Calculated properties

compound	symmetry	theory	mass density [g/cc]	energy above the convex hull of competing phases [meV per atom]	E_coh per atom [eV/atom]
Ba3F2In2O5	I4/mmm	r2SCAN	6.29	9	5.03